crystal  symmetry  case  theory  remark  result
Fe₂SeTe  P-6m2  (11-20) slab, 4.0 Å thick film  LDA  doubtful: it includes the strain energy of another functional's geometry  surface formation energy 0.58 J/m2
GaIn₄P₂Sb₃  Imm2  -  PET-OMAD-S (machine-learned potential)  -  compression modulus 50 GPa